At the LDA level, Al1 Ga3 N4 [P3m1, no. 156] shows an electron effective mass of 0.22 electron masses.
At the LDA level, Ga1 In1 Mg1 O4 [R3m, no. 160] shows an electron effective mass of 0.25 electron masses.
At the r²SCAN level, Cd1 F4 Pb1 [P4/mmm, no. 123] shows an electron effective mass of 0.48 electron masses.
At the r2SCAN+D3(BJ) level, Al1 Sb1 Se1 [P21/m, no. 11] shows an electron effective mass of 0.60 electron masses.
According to rVV10, urea phase IV (CH4N2O) (at 2 GPa) has an electron effective mass of 1.80 electron masses.
At the r²SCAN level, Sr2CdH6 [I4/mmm] shows an electron effective mass of 0.45 electron masses.
According to GGA-PBEsol, Br2 O4 Pb2 Sn1 Te1 [Amm2, no. 38] (-2.4% biaxial strain in the (100) plane) has an electron effective mass of 0.31 electron masses.
At the PBEsol+D3(BJ) level, C6 F8 O4 [P-1, no. 2] (+3% uniaxial strain along [100], other dimensions held) (remark: doubtful) shows an electron effective mass of 6.51 electron masses.
At the r²SCAN level, Au1 Co1 S2 [P63/mmc, no. 194] shows an electron effective mass of 0.53 electron masses.
At the r²SCAN level, Br6 In2 Rb1 Y1 [R3, no. 146] (remark: doubtful) shows an electron effective mass of 1.91 electron masses.
According to HLE17, Cd1 Hg2 Mg1 Te4 [R3m, no. 160] has an electron effective mass of 0.06 electron masses.
At the LDA level, C3H6N8 [P-1, no. 2] (at 1 GPa) (remark: doubtful) shows an electron effective mass of 4.28 electron masses.
According to rev-vdW-DF2, PtZr2S3Se3 [R3] has an electron effective mass of 0.71 electron masses.
According to TASK, Cl1 F1 Yb1 [P4/nmm, no. 129] (at 12 GPa) has an electron effective mass of 0.44 electron masses.
At the HSE06+D3(BJ) level, C18H10O4 [P-1, no. 2] (remark: doubtful: the cell isn't fully relaxed) shows an electron effective mass of 1.45 electron masses.
At the GGA-PBEsol level, Mg2CdZnS4 [P3m1] (+2.4% biaxial strain in the (0001) plane) shows an electron effective mass of 0.20 electron masses.
At the GGA-PBEsol level, YBiO2Se [Cmcm] (+2.4% biaxial strain in the (100) plane, other dimensions held) shows an electron effective mass of 0.60 electron masses.
At the r2SCAN+D3(BJ)-ATM level, C3H6Cl6Si3 [P-1] (at 2 GPa) (remark: doubtful) shows an electron effective mass of 1.99 electron masses.
At the rSCAN level, Bi1 Cl6 K1 Mg1 [P312, no. 149] (at 3 GPa) shows an electron effective mass of 1.22 electron masses.
At the r²SCAN level, Cu2 Hg1 S4 Si1 [I-42m, no. 121] (at 2 GPa) shows an electron effective mass of 0.19 electron masses.
At the PBEsol+U+SOC level, GdAgOS [P4/nmm] (on the lattice of GdAgOSe) shows an electron effective mass of 0.23 electron masses.
According to MS2, Ag2 Ba1 Se3 Sn1 Te1 [P1, no. 1] (remark: doubtful) has an electron effective mass of 0.44 electron masses.
As measured, Nb2 O5 (phase not stated) at ambient pressure has an electron mass of 3 m_e (density-of-states). At the r2SCAN+rVV10 level, Nb2 O5 [P-1, no. 2] (at 8 GPa) shows an electron effective mass of 1.43 electron masses.
At the GGA-PBEsol level, Cd2 Hg1 Mg3 Se6 [P3m1, no. 156] (at 4 GPa) shows an electron effective mass of 0.11 electron masses.
According to HSE06+D3, Pd1 S6 Zr2 [P-1, no. 2] has an electron effective mass of 0.44 electron masses.
At the rVV10 level, C2 N2 Zn1 [I-42d, no. 122] (on the lattice of C2HgN2) shows an electron effective mass of 3.18 electron masses.
According to SOGGA, BaSrScNbO6 [R3] has an electron effective mass of 0.66 electron masses.
At the r²SCAN level, Al2 Ga1 In1 P4 [R3m, no. 160] shows an electron effective mass of 0.36 electron masses.
At the HISS level, Cd4 Hg1 S1 Te4 [R3m, no. 160] shows an electron effective mass of 0.10 electron masses.
At the LDA level, ZrTeSe4 [C2/m] (-1.5% biaxial strain in the (100) plane) shows an electron effective mass of 0.10 electron masses.
According to r²SCAN, H1 Na1 Se1 [Cc, no. 9] (remark: doubtful: it relaxed to a cell whose proportions differ from the given one's by over 8%) has an electron effective mass of 0.38 electron masses.
At the r²SCAN level, Cu2 Se3 Si1 [P21/c, no. 14] (+1.5% biaxial strain in the (001) plane) (remark: doubtful: the k-points may have missed a band edge, or a crossing of bands) shows an electron effective mass of 0.17 electron masses.